DFT results

Compound; Space group; Functional; Result
W3BC; #63; r2SCAN meta-GGA; "NN W–C separation 2.09 Å; NN W–B separation 2.20 Å"
BaSb2O6; #162; r2SCAN meta-GGA; "bulk/shear modulus ratio 2.21; speed of longitudinal sound waves 5.28 km s⁻¹; transverse elastic wave velocity vt 2.80 km s⁻¹; mean sound velocity vm 3.13 km s⁻¹; T_Debye 371 K; minimum lattice thermal conductivity 0.96 W/(m K)"
Y8PtAs3Te4; #166; r2SCAN+rVV10; bulk modulus K 71 GPa
BaPt3Au2; #191; r2SCAN meta-GGA; "11 component of the elastic stiffness tensor in Voigt notation 199 GPa; 12 component of the elastic stiffness tensor in Voigt notation 94.2 GPa; 13 component of the elastic stiffness tensor in Voigt notation 103 GPa; 33 component of the elastic stiffness tensor in Voigt notation 256 GPa; 44 component of the elastic stiffness tensor in Voigt notation 51.5 GPa"
Zr5As2Te4; #166; r2SCAN+rVV10; formation energy from the elements -1.17 eV atom⁻¹
CaY3; #187; r2SCAN meta-GGA; "dNN(Y–Y) 3.56 Å; dNN(Ca–Ca) 3.68 Å"
Cs2PuI4Br2; C2/m; HSE06 hybrid DFT; calculated band gap 1.51 eV
CaNpO2(SeO3)2; #2; r2SCAN+U; net spin moment 0.00 Bohr magnetons per atom